DFT results

With PBE, we obtain for γ-TiAl [P4/mmm] a density of electronic states g(E) within roughly 0.2 eV on either side of the Fermi level of 0.898 states/eV per atom and a ⟨v_F⟩ of 3.713 10⁵ m/s.